DFT results

Task: estimate the r²SCAN result for Mg₅Pd₂Ag (#55).
Answer: permittivity at 633 nm (ε1) -15 and permittivity at 633 nm (ε2) 14

Q: What does r²SCAN+rVV10 give for Ba₅GaBr₅ (#12)?
A: The permittivity at 633 nm (ε1) is 2.0 and the permittivity at 633 nm (ε2) is 3.7.

Task: estimate the r²SCAN result for NbGa₂Al (#139).
Answer: permittivity at 633 nm (ε1) 17 and permittivity at 633 nm (ε2) 21

Q: What does r²SCAN give for Y6NSe3S2 (C2/m)?
A: The permittivity at 633 nm (ε1) is -4.3 and the permittivity at 633 nm (ε2) is 7.7.